{"formula": "gaseous HfCpBr3", "xc": "PBE0-D3(BJ)", "shortest Hf-C distance, centre to ligand [Å]": 2.468, "longest hafnium-carbon distance from centre to ligand [Å]": 2.477, "R(Hf-Br), central atom-ligand [Å]": 2.489, "IAO partial charge of the central Hf atom [e]": 1.11, "q_Bader(Hf), central atom [e]": 2.24}
{"formula": "gaseous HfCp2Me⁺", "case": "singlet, cation of: bis(cyclopentadienyl)(methyl)hafnium", "xc": "ωB97X-D3(BJ)", "shortest center-to-ligand Hf-C distance [Å]": 2.209, "longest center-to-ligand Hf–C distance [Å]": 2.468, "angle at Hf between C and the center of the Cp ring [deg]": 111, "Cg–Hf–Cg angle (Cg = Cp ring centroid) [deg]": 138}